First-principles data

HSE06 hybrid DFT predicts that Cd2BiSbO6 (R-3, no. 148) (at the lattice parameters of Zn2BiSbO6) has a calculated bandgap of 3.19 eV.